Calculated properties

Mg3Pd4Au in Pmmm was studied in r2SCAN meta-GGA, where its avg. Bader charge (Mg) equals 1.59 e, its avg. Bader charge (Pd) equals -1.03 e and its avg. Bader charge (Au) equals -0.63 e.
PtSbSi in #61 was studied in r2SCAN meta-GGA, where its avg. Bader charge (Pt) equals -1.28 e, its avg. Bader charge (Si) equals 0.93 e and its avg. Bader charge (Sb) equals 0.36 e.
CaCuGaY in #216 was studied in r2SCAN meta-GGA, where its incompressibility equals 59 GPa.
AuGe2Zr in #139 was studied in r2SCAN meta-GGA, where its incompressibility equals 123 GPa.
Within r2SCAN shifted to the HSE06 gap, K4Sr(CN2)3 in Im-3m is found to have a photon energy at which the direct absorption coefficient reaches 10 μm⁻¹ of 5.42 eV, a direct optical absorption coefficient α at λ = 589 nm of 0.00 per μm and a maximum theoretical PV efficiency for a 0.5-micrometer-thick absorber (direct absorption only) of 0.0 %.
Within r2SCAN shifted to the HSE06 gap, F6HgV in #148 is found to have a static refractive index n(0) of 1.67, a high-frequency dielectric constant of 2.79, a refractive index at 589 nm of 1.70, a long-wavelength birefringence of 0.057, a Δn at 589 nm of 0.062 and an Abbe number Vd of 24.
Within r2SCAN meta-GGA, Ba3LaAl8 in R3m is found to have an atomic volume of 24.7 Å³ per atom.
Within r2SCAN+rVV10, C12H12Eu2O16 in #2 is found to have a valence-band density-of-states effective mass of 9.7 m0, a NV (300 K) of 7.6e+20 per cm³, a VB1–VB2 splitting in the spin channel of the VBM of 0.00 eV and a splitting between the highest spin-up and highest spin-down valence states of 0.09 eV.